formula; functional; remark; result
1L-Bi2Se3/TiC (100); r2SCAN+rVV10; -; "Wad (unrelaxed) 0.435 J/m^2; interfacial spacing 3.013 Å; WF of the contact 4.569 eV; vacuum-level shift ΔE_vac upon sheet adsorption 0.141 eV"
I4/m Zr5Te4(100) on Pa-3 MgSe2(110); r2SCAN+rVV10; -; "shortest nearest-neighbour distance across the interface 2.49 Å; interfacial dipole -1.42 eV"
P2_1/c Pd7Se2 (001) on a C2/m Al2O3 (100) substrate; r2SCAN+rVV10; this method failed a lab check: work of separation; work of separation W_sep 0.71 J/m^2
W3Sr/amorphous Al2O3; r2SCAN; "a learned potential made the glass; this method failed a lab check: effective work function on HfO₂"; effective workfunction Φ_eff 3.411 eV